Calculated properties

Sr3Al2O6 in I4/mmm, +1.2% biaxial strain parallel to (100) by rigid-ion Morse (force field) => volume 13.1 A^3/atom
Ba4Zr3Se10 in I4/mmm by DFT (r2SCAN) => volume 30.1 A^3/atom